Calculated properties

When monoclinic Sc2SnSe4 [No. 12] is calculated with r2SCAN+rVV10, the volume is 26.1 Å³ per atom.